Computed values

A boron–hydrogen defect pair (B_Al–H_i) in w-aluminium nitride (charge -1, Cs symmetry, local vibrational mode: the highest of 5, mainly a stretch of B-H) was studied in HSE06 at r²SCAN's lattice, where its harmonic wavenumber equals 2439 cm-1.
Within DFT (PBEsol), the band of the antisymmetric Si-O stretch of O bonded to two Si (one mode per cell) at the reacting site after the step O-H* + SiMe3Cl → O-SiMe2Cl* + CH4 on α-cristobalite SiO2(101) with 4.9 single silanols per nm² (1.6 nm² cell) (remark: such values missed their lab check in r2SCAN+rVV10; the product may have lower forms) is found to have a harmonic wavenumber of 1104 cm-1.
A vacancy–hydrogen defect pair (V_Si–H_i) in diamond cubic elemental silicon (charge +1, C3v symmetry, local vibrational mode: the 2nd highest of 2, a bend or wag of H across its bond to Si, 2-fold degenerate) was studied in PBEsol at r²SCAN's lattice, where its harmonic wavenumber (64-site cell, one k-point) equals 569 cm-1.
Within PBEsol at r²SCAN's lattice, a carbon–zirconium defect pair (C_O–Zr_Hf) in monoclinic hafnium dioxide in #14 (charge +3, at a 3-fold site of O, C1 symmetry, local vibrational mode: the 2nd highest of 2, mainly a stretch of O-C) (remark: its lab check passed, but had no case like this) is found to have a harmonic wavenumber of 950 cm-1.
A nitrogen–nitrogen defect pair (N_O–N_O) in sinoite (disilicon dinitride oxide) (charge +2, C1 but nearly Cs symmetry, local vibrational mode: the 2nd highest of 2, in a phonon gap) was studied in PBEsol at r²SCAN's lattice (remark: its lab check passed, but had no case like this), where its harmonic wavenumber equals 828 cm-1.
Within r2SCAN meta-GGA, a carbon–hydrogen defect pair (C_i–H_i) in 4H-carborundum (4H polytype, charge -1, C1 symmetry, local vibrational mode: the 3rd highest of 7 found about its light atoms, an asymmetric C-C-Si stretch) (remark: further local modes may be missing) is found to have a harmonic wavenumber of 1352 cm-1, a harmonic wavenumber (¹³C in place of ¹²C at the defect's C) of 1323 cm-1 and a harmonic wavenumber (¹³C in place of ¹²C at a C 1.46 Å from the defect's C) of 1333 cm-1.
gaseous Li(OH)⁻ (doublet, anion of: hydroxolithium) was studied in ωB97X-D3(BJ) (remark: more diffuse functions might bind the anion more), where its harmonic wavenumber (mode 1 of 4 in ascending order) equals 266 cm-1, its harmonic wavenumber (mode 2 of 4 in ascending order) equals 274 cm-1, its harmonic wavenumber (mode 3 of 4 in ascending order) equals 820 cm-1 and its harmonic wavenumber (mode 4 of 4 in ascending order) equals 4031 cm-1.
Nb on Mo's site next to interstitial H in 2H-MoS2 in P63/mmc (2H polytype, at the measured lattice, charge 0, Cs symmetry, local vibrational mode: the 2nd highest of 3, a bend or wag of H across its bond to S) was studied in DFT (PBEsol) (remark: the structure may be metastable in r2SCAN), where its harmonic wavenumber equals 532 cm-1.
The band of the bend of OH bonded to three In (the lower in wavenumber of 2 such; 3 modes per cell) at the reacting site after the step O-H* + HfCl4 → O-HfCl3* + HCl on hydroxylated bixbyite In2O3(111), with 3.4 bridging OH per nm² (1.8 nm² cell) was studied in rev-vdW-DF2 (remark: such values missed their lab check in r2SCAN+rVV10; noisy force constants; the product may have lower forms), where its harmonic wavenumber (intensity-weighted mean) equals 732 cm-1.
Within HSE06 at r²SCAN's lattice, Ti on Zr's site next to interstitial O in monoclinic ZrO2 in P21/c (charge +2, C1 symmetry, local vibrational mode: the only one) (remark: its lab check passed, but had no case like this) is found to have a harmonic wavenumber of 957 cm-1.
Within DFT (PBEsol), the band of the antisymmetric deformation of CH3 bonded to O (mixed with the antisymmetric deformation of CH3 bonded to C; 2 modes per cell) at the reacting site after the step O-H* + Hf(MeCp)2Me(OMe) → O-Hf(MeCp)2(OMe)* + CH4 on hydroxylated α-Al2O3(0001) (15.3 bridging OH/nm²) (1.4 nm² cell) (remark: such values missed their lab check in r2SCAN+rVV10; the product may have lower forms) is found to have a harmonic wavenumber (intensity-weighted mean) of 1417 cm-1.
Within r2SCAN meta-GGA, Sr on Hf's site next to interstitial H in HfZrO4 in Pc (polar orthorhombic phase, Hf and Zr in alternate (001) planes, charge -3, C1 symmetry, local vibrational mode: the 3rd highest of 3) is found to have a harmonic wavenumber of 1127 cm-1 and a harmonic wavenumber (D in place of the defect's H) of 835 cm-1.
The band of the umbrella of CH3 bonded to Si (3 modes per cell) at the reacting site after the step N-H* + SiMe3Cl → N-SiMe3* + HCl on β-Si3N4(0001) functionalized with NH2 at 6.0/nm² and NH at 6.0/nm² (1.5 nm² cell) was studied in rev-vdW-DF2 (remark: such values missed their lab check in r2SCAN+rVV10; the product may have lower forms), where its harmonic wavenumber (intensity-weighted mean) equals 1228 cm-1.
gaseous CuHF⁺ (singlet, rearranged, cation of: fluorohydridocopper) was studied in ωB97X-D3(BJ), where its harmonic wavenumber (mode 1 of 3 in ascending order) equals 269 cm-1, its harmonic wavenumber (mode 2 of 3 in ascending order) equals 402 cm-1 and its harmonic wavenumber (mode 3 of 3 in ascending order) equals 3952 cm-1.
Within RPBE at r²SCAN's lattice, a silicon–hydrogen defect pair (Si_Hf–H_i) in hafnon (hafnium orthosilicate) (charge -1, C1 symmetry, local vibrational mode: the 3rd highest of 4, mostly of atoms other than the defect's H and Si, in a phonon gap) (remark: its lab check passed, but had no case like this) is found to have a harmonic wavenumber of 832 cm-1.
Within DFT (PBEsol), the band of the torsion of OH bonded to Ge (the lower in wavenumber of 2 such; one mode per cell) at the reacting site after the step O-H* + SiMe3(NMe2) → O-SiMe3* + HNMe2 on Ge(100)-2×1 saturated with one OH and one H per dimer (OH groups aligned on one side of the row) (1.3 nm² cell) (remark: the product may have lower forms) is found to have a harmonic wavenumber of 488 cm-1.
gaseous MoO2⁻ (quartet, anion of: molybdenum dioxide) was studied in ωB97X-D3(BJ), where its harmonic wavenumber (mode 1 of 3 in ascending order) equals 260 cm-1, its harmonic wavenumber (mode 2 of 3 in ascending order) equals 886 cm-1 and its harmonic wavenumber (mode 3 of 3 in ascending order) equals 950 cm-1.
Within rev-vdW-DF2, the band of the Si-H stretch of SiH3 bonded to Si (one mode per cell) at the reacting site after the step SiH4(g) → SiH3* + H* (at the two atoms of one dimer (bare Si and bare Si)) on clean Si0.5Ge0.5(001)-2×1 (2.5 nm² cell) (remark: the product may have lower forms) is found to have a harmonic wavenumber of 2134 cm-1.
A vacancy of O next to interstitial H in beta-Ga2O3 in C2/m (charge +1, at a 3-fold site of O, Cs symmetry, local vibrational mode: the only one, mainly a stretch of Ga-H) was studied in HSE06 at r²SCAN's lattice (remark: the H fills the vacancy), where its harmonic wavenumber equals 1638 cm-1.
Within rev-vdW-DF2, the band of the torsion of OH2 bonded to Ga (the 2nd highest in wavenumber of 3 such; one mode per cell) on GaN(0001) with H2O on one quarter of the topmost Ga atoms and OH on all the others (1.0 nm² cell) (remark: the slab has an unscreened polarization field) is found to have a harmonic wavenumber of 802 cm-1.
The band of the symmetric C-H stretch of CH3 bonded to C (one mode per cell) at the reacting site after the step EtSH → SEt* + H* (EtSH dissociates at a bond to H) on clean (111) surface of copper (0.9 nm² cell) was studied in r²SCAN+rVV10 (remark: such values missed their lab check in r2SCAN+rVV10; the product may have lower forms), where its harmonic wavenumber equals 2986 cm-1, its anharmonic wavenumber (Morse estimate) equals 2857 cm-1 and its harmonic wavenumber with D in place of H equals 2149 cm-1.
N on O's site next to interstitial H in InGaZnO4 in P2/m (Ga and Zn ordered in rows, charge 0, Cs symmetry, local vibrational mode: the highest of 3, mainly a stretch of N-H) was studied in PBEsol at r²SCAN's lattice, where its harmonic wavenumber equals 3356 cm-1.
Within r²SCAN+rVV10, the band of the up-and-down vibration of H bonded to three Ru (one mode per cell) at the reacting site after the step aniline → NHPh* + H* (aniline dissociates at a bond to H) on clean (0001) surface of ruthenium (1.0 nm² cell) (remark: such values missed their lab check in r2SCAN+rVV10; the product may have lower forms) is found to have a harmonic wavenumber of 1141 cm-1 and a harmonic wavenumber with D in place of H of 807 cm-1.